{"compound": "cubic BaSrZrPbO6", "space_group": "F-43m", "method": "PBE", "remark": "doubtful", "hole mass (harmonic mean over directions) [m_e]": 1.300}
{"compound": "trigonal Mg2ZnCd3SSe5", "space_group": "P3m1", "method": "r2SCAN+rVV10", "hole mass (harmonic mean over directions) [m_e]": 0.433, "energy of mixing from Mg2Zn4SSe5 and Mg2Cd4SSe5 in the P3m1 structure [meV/atom]": 20.48}